Computed values

Crystal & Symmetry & System & Method & Remark & Result \\
\hline
GeIn2Te4 & - & As incorporated on the Te sublattice (As(Te)) (3-fold site) in a sheet, substitution level 1/16 & DFT-PBEsol & doubtful & energy of substitution 1.0 eV \\
carbon & - & substitutional Si (Si(C)) in a sheet, substitution level 1/32 & hybrid DFT (HSE06) & doubtful & electron affinity (EA) 4.3 eV \\
YTaC2 & R-3m & (11-20) surface, d_slab = 8.1 Å & DFT-PBE & - & D(E) averaged from about 0.2 eV below to about 0.2 eV above E_F 0.302 states/eV per atom \\
Mn2CoAu & P4/mmm & (110) surface, d_slab = 8.4 Å & DFT-PBE & not the ground state & D(E) averaged from about 0.2 eV below to about 0.2 eV above E_F 0.599 states/eV per atom; DOS spin polarization near E_F -29.99 %; highest spin moment of any atom 3.693 Bohr magnetons \\